DFT results

With ωB97M-V/SMD//B3LYP-D4, we obtain for the first transition state in the aqueous cleavage of the Hf-O bond of Hf(OH)3-OAl(OH)2(H2O) (a cluster model of doped or mixed HfO2) by HF with H3O⁺ (3 further explicit waters, etchant at 1 mol/L, its parts already together, a path on which the metal first binds the new group; at this point: Hf-F forms) a Wiberg bond index of the Hf–O bond to the leaving group of 0.55, a charge of the central Hf in Knizia's intrinsic atomic orbital scheme of 1.85 e, an IAO partial charge of the leaving oxygen atom of -0.81 e and a Wiberg index for the partially formed Hf-F bond of 0.09. With ωB97M-V/SMD//B3LYP-D4, we obtain for the second transition state in the aqueous cleavage of the Hf-O bond of Hf(OH)3-OHf(OH)3 (a cluster model of HfO2) by oxalic acid (3 further explicit waters, etchant at 1 mol/L, a path on which the metal first binds the new group; at this point: Hf-O forms) a Wiberg bond index of the Hf–O bond to the leaving group of 0.45, a charge of the central Hf in Knizia's intrinsic atomic orbital scheme of 1.76 e, an IAO partial charge of the leaving oxygen atom of -0.80 e and a Wiberg index for the partially formed Hf-O bond of 0.09. Calculations on the transition state in the aqueous cleavage of the Hf-O bond of Hf(OH)3-OZr(OH)3 (a cluster model of doped or mixed HfO2) by water (3 further explicit waters, in pure water, hydrolysis; at this point: Hf-O breaks) with ωB97M-V/SMD//B3LYP-D4 yield a Wiberg bond index of the Hf–O bond to the leaving group of 0.07, a charge of the central Hf in Knizia's intrinsic atomic orbital scheme of 1.78 e and an IAO partial charge of the leaving oxygen atom of -0.86 e. Calculations on the second intermediate in the aqueous cleavage of the Hf-O bond of Hf(OH)3-OTi(OH)3 (a cluster model of doped or mixed HfO2) by HCl (3 further explicit waters, etchant at 1 mol/L, its parts already together, a path on which the metal first binds the new group; at this point: with the bond whole and a new group other than water on the metal) with ωB97M-V/SMD//B3LYP-D4 yield a Wiberg bond index of the Hf–O bond to the leaving group of 0.42, a charge of the central Hf in Knizia's intrinsic atomic orbital scheme of 1.62 e, an IAO partial charge of the leaving oxygen atom of -0.80 e and a Hf-Cl Wiberg bond order (new bond) of 0.73. With ωB97M-V/SMD//B3LYP-D4, we obtain for the first transition state in the aqueous cleavage of the Hf-O bond of Hf(OH)3-OTi(OH)3 (a cluster model of doped or mixed HfO2) by HF with H3O⁺ (3 further explicit waters, etchant at 1 mol/L, its parts already together, a path on which the metal first binds the new group; at this point: Hf-F forms) a Wiberg bond index of the Hf–O bond to the leaving group of 0.77, a charge of the central Hf in Knizia's intrinsic atomic orbital scheme of 1.77 e, an IAO partial charge of the leaving oxygen atom of -0.72 e and a Wiberg index for the partially formed Hf-F bond of 0.10. Calculations on the third transition state in the aqueous cleavage of the Hf-O bond of Hf(OH)3-OZr(OH)3 (a cluster model of doped or mixed HfO2) by H2O2 (keeping its O-O bond) (3 further explicit waters, etchant at 1 mol/L, a path on which the metal first binds the new group; at this point: Hf-O forms and 2 H transfers) with ωB97M-V/SMD//B3LYP-D4 yield a Wiberg bond index of the Hf–O bond to the leaving group of 0.49, a charge of the central Hf in Knizia's intrinsic atomic orbital scheme of 1.70 e, an IAO partial charge of the leaving oxygen atom of -0.82 e and a Wiberg index for the partially formed Hf-O bond of 0.47. Calculations on the third transition state in the aqueous cleavage of the Hf-O bond of Hf(OH)3-OHf(OH)3 (a cluster model of HfO2) by H2O2 (keeping its O-O bond) (3 further explicit waters, etchant at 1 mol/L, a path on which the metal first binds the new group; at this point: Hf-O forms and 2 H transfers) with ωB97M-V/SMD//B3LYP-D4 yield a Wiberg bond index of the Hf–O bond to the leaving group of 0.48, a charge of the central Hf in Knizia's intrinsic atomic orbital scheme of 1.71 e, an IAO partial charge of the leaving oxygen atom of -0.81 e and a Wiberg index for the partially formed Hf-O bond of 0.48. Calculations on the second transition state in the aqueous cleavage of the Hf-O bond of Hf(OH)3-OY(OH)2(H2O) (a cluster model of doped or mixed HfO2) by HF with H3O⁺ (3 further explicit waters, etchant at 1 mol/L, its parts already together, a path on which the metal first binds the new group; at this point: 2 H transfers) with ωB97M-V/SMD//B3LYP-D4 yield a Wiberg bond index of the Hf–O bond to the leaving group of 0.22, a charge of the central Hf in Knizia's intrinsic atomic orbital scheme of 1.79 e and an IAO partial charge of the leaving oxygen atom of -0.69 e. Calculations on the transition state in the aqueous cleavage of the Hf-O bond of Hf(OH)3-OHf(OH)3 (a cluster model of HfO2) by OH⁻ (1 further explicit water, etchant at 1 mol/L, hydrolysis; at this point: Hf-O breaks) with ωB97M-V/SMD//B3LYP-D4 yield a Wiberg bond index of the Hf–O bond to the leaving group of 0.05, a charge of the central Hf in Knizia's intrinsic atomic orbital scheme of 1.83 e and an IAO partial charge of the leaving oxygen atom of -0.89 e. Calculations on the second transition state in the aqueous cleavage of the Hf-O bond of Hf(OH)3-OTi(OH)3 (a cluster model of doped or mixed HfO2) by HF (3 further explicit waters, etchant at 1 mol/L, a path on which the metal first binds the new group; at this point: H transfer) with ωB97M-V/SMD//B3LYP-D4 yield a Wiberg bond index of the Hf–O bond to the leaving group of 0.59, a charge of the central Hf in Knizia's intrinsic atomic orbital scheme of 1.78 e and an IAO partial charge of the leaving oxygen atom of -0.85 e. With ωB97M-V/SMD//B3LYP-D4, we obtain for the second intermediate in the aqueous cleavage of the Hf-O bond of Hf(OH)3-OHf(OH)3 (a cluster model of HfO2) by H2O2 (keeping its O-O bond) (3 further explicit waters, etchant at 1 mol/L, a path on which the metal first binds the new group; at this point: with the bond whole and a new group other than water on the metal) a Wiberg bond index of the Hf–O bond to the leaving group of 0.50, a charge of the central Hf in Knizia's intrinsic atomic orbital scheme of 1.72 e and an IAO partial charge of the leaving oxygen atom of -0.81 e. Calculations on the second transition state in the aqueous cleavage of the Hf-O bond of Hf(OH)3-OY(OH)2(H2O) (a cluster model of doped or mixed HfO2) by HF (3 further explicit waters, etchant at 1 mol/L, a path on which the metal first binds the new group; at this point: Hf-O breaks) with ωB97M-V/SMD//B3LYP-D4 yield a Wiberg bond index of the Hf–O bond to the leaving group of 0.07, a charge of the central Hf in Knizia's intrinsic atomic orbital scheme of 1.81 e and an IAO partial charge of the leaving oxygen atom of -0.94 e. With ωB97M-V/SMD//B3LYP-D4, we obtain for the first intermediate in the aqueous cleavage of the Hf-O bond of Hf(OH)3-OSi(OH)3 (a cluster model of a silicate of Hf) by F⁻ (3 further explicit waters, etchant at 1 mol/L, a path on which the metal first binds the new group; at this point: with the bond whole and a new group other than water on the metal) a Wiberg bond index of the Hf–O bond to the leaving group of 0.70, a charge of the central Hf in Knizia's intrinsic atomic orbital scheme of 1.73 e, an IAO partial charge of the leaving oxygen atom of -0.99 e and a Hf-F Wiberg bond order (new bond) of 0.60. Calculations on the first transition state in the aqueous cleavage of the Hf-O bond of Hf(OH)3-OZr(OH)3 (a cluster model of doped or mixed HfO2) by H2O2 (keeping its O-O bond) (3 further explicit waters, etchant at 1 mol/L, a path on which the metal first binds the new group; at this point: Hf-O forms) with ωB97M-V/SMD//B3LYP-D4 yield a Wiberg bond index of the Hf–O bond to the leaving group of 0.41, a charge of the central Hf in Knizia's intrinsic atomic orbital scheme of 1.76 e, an IAO partial charge of the leaving oxygen atom of -0.82 e and a Wiberg index for the partially formed Hf-O bond of 0.05. Calculations on the transition state in the aqueous cleavage of the Hf-O bond of Hf(OH)3-OHf(OH)3 (a cluster model of HfO2) by acid hydrolysis with H3O⁺ (3 further explicit waters, etchant at 1 mol/L, hydrolysis; at this point: Hf-O breaks) with ωB97M-V/SMD//B3LYP-D4 yield a Wiberg bond index of the Hf–O bond to the leaving group of 0.07, a charge of the central Hf in Knizia's intrinsic atomic orbital scheme of 1.80 e and an IAO partial charge of the leaving oxygen atom of -0.81 e. With ωB97M-V/SMD//B3LYP-D4, we obtain for the reaction intermediate for cleavage of the Hf–O bond in Hf(OH)3-OHf(OH)3 (HfO2 cluster model) by NH3 in aqueous solution (3 further explicit waters, etchant at 1 mol/L, a path on which the metal first binds the new group; at this point: with the bond whole and a new group other than water on the metal) a Wiberg bond index of the Hf–O bond to the leaving group of 0.43, a charge of the central Hf in Knizia's intrinsic atomic orbital scheme of 1.70 e, an IAO partial charge of the leaving oxygen atom of -0.82 e and a Hf-N Wiberg bond order (new bond) of 0.33. With ωB97M-V/SMD//B3LYP-D4, we obtain for the transition state in the aqueous cleavage of the Hf-O bond of Hf(OH)3-OSi(OH)3 (a cluster model of a silicate of Hf) by OH⁻ (3 further explicit waters, etchant at 1 mol/L, hydrolysis; at this point: Hf-O breaks) a Wiberg bond index of the Hf–O bond to the leaving group of 0.04, a charge of the central Hf in Knizia's intrinsic atomic orbital scheme of 1.76 e and an IAO partial charge of the leaving oxygen atom of -0.92 e. With ωB97M-V/SMD//B3LYP-D4, we obtain for Hf(OH)3–OHf(OH)3 in aqueous solution (reactant, before attack at the bond written as a dash) a Wiberg bond index of the Hf–O bond to the leaving group of 0.92, a charge of the central Hf in Knizia's intrinsic atomic orbital scheme of 1.86 e, an IAO partial charge of the leaving oxygen atom of -0.86 e, an energy of the highest occupied molecular orbital of -10.870 eV and an E(LUMO) (may correspond to a diffuse state) of 0.514 eV. With ωB97M-V/SMD//B3LYP-D4, we obtain for TS1 for Hf-O cleavage of Hf(OH)3-OHf(OH)3 (HfO2 cluster model) by aqueous F⁻ (1 further explicit water, etchant at 1 mol/L, a path on which the metal first binds the new group; at this point: Hf-F forms) a Wiberg bond index of the Hf–O bond to the leaving group of 0.93, a charge of the central Hf in Knizia's intrinsic atomic orbital scheme of 1.82 e, an IAO partial charge of the leaving oxygen atom of -0.87 e and a Wiberg index for the partially formed Hf-F bond of 0.06. With ωB97M-V/SMD//B3LYP-D4, we obtain for the transition state in the aqueous cleavage of the Hf-O bond of Hf(OH)3-OTi(OH)3 (a cluster model of doped or mixed HfO2) by OH⁻ (3 further explicit waters, etchant at 1 mol/L, hydrolysis; at this point: Hf-O breaks) a Wiberg bond index of the Hf–O bond to the leaving group of 0.04, a charge of the central Hf in Knizia's intrinsic atomic orbital scheme of 1.75 e and an IAO partial charge of the leaving oxygen atom of -0.78 e. With ωB97M-V/SMD//B3LYP-D4, we obtain for the first intermediate in the aqueous cleavage of the Hf-O bond of Hf(OH)3-OZr(OH)3 (a cluster model of doped or mixed HfO2) by H2O2 (keeping its O-O bond) (3 further explicit waters, etchant at 1 mol/L, a path on which the metal first binds the new group; at this point: with the bond whole and a new group other than water on the metal) a Wiberg bond index of the Hf–O bond to the leaving group of 0.51, a charge of the central Hf in Knizia's intrinsic atomic orbital scheme of 1.73 e and an IAO partial charge of the leaving oxygen atom of -0.83 e. With ωB97M-V/SMD//B3LYP-D4, we obtain for the second intermediate in the aqueous cleavage of the Hf-O bond of Hf(OH)3-OZr(OH)3 (a cluster model of doped or mixed HfO2) by HF with H3O⁺ (3 further explicit waters, etchant at 1 mol/L, its parts already together, a path on which the metal first binds the new group; at this point: with the bond whole and a new group other than water on the metal) a Wiberg bond index of the Hf–O bond to the leaving group of 0.46, a charge of the central Hf in Knizia's intrinsic atomic orbital scheme of 1.76 e, an IAO partial charge of the leaving oxygen atom of -0.81 e and a Hf-F Wiberg bond order (new bond) of 0.68. Calculations on the intermediate in the aqueous cleavage of the Hf-O bond of Hf(OH)3-OAl(OH)2(H2O) (a cluster model of doped or mixed HfO2) by HCl (3 further explicit waters, etchant at 1 mol/L, its parts already together, a path on which the metal first binds the new group; at this point: with the bond whole and a new group other than water on the metal) with ωB97M-V/SMD//B3LYP-D4 yield a Wiberg bond index of the Hf–O bond to the leaving group of 0.43, a charge of the central Hf in Knizia's intrinsic atomic orbital scheme of 1.63 e, an IAO partial charge of the leaving oxygen atom of -0.84 e and a Hf-Cl Wiberg bond order (new bond) of 0.73.